Q: What does r2SCAN+U give for V2SiO5 in #70?
A: The magnetic moment per atom is 0.00 μB/atom.

Task: estimate the HSEsol result for AlPb11Cs12Br24Cl12 in #8 (remark: the magnetic order is undecided).
Answer: magnetic moment per atom 0.02 μB/atom

Task: estimate the r²SCAN result for the Y-Pt-Al compound YPt3Al2 in #194.
Answer: magnetic moment per atom 0.00 μB/atom

Task: estimate the r²SCAN result for KMn2N2 in I4/mmm (remark: the magnetic order is undecided).
Answer: magnetic moment per atom 0.00 μB/atom